Formula; Space group; Functional; Result
monoclinic Sr4PI5; C2/m; r2SCAN+rVV10; "hole mass along the b-axis 0.53 m_e; effective mass of holes in the c direction 3.6 m_e"
orthorhombic LaO2H2Cl; Pnma; DFT (r2SCAN); "electron effective mass for density of states calculations 2.8 m_e; N_c at room temperature 1.2e+20 cm⁻³; CB1–CB2 separation 0.00 eV; m_h* 2.0 m_e; DOS effective mass m*_DOS (holes) 2.6 m_e; VB effective density of states at room temperature 1e+20 cm⁻³"
triclinic C22H22CoN4O6; P-1; r2SCAN+rVV10; conduction-band effective mass 7.90 m_e
monoclinic YLa3Se6; P2_1/c; hybrid DFT (HSE06); "computed min. direct gap 2.94 eV; bandgap calculated with spin–orbit coupling (SOC) 2.58 eV"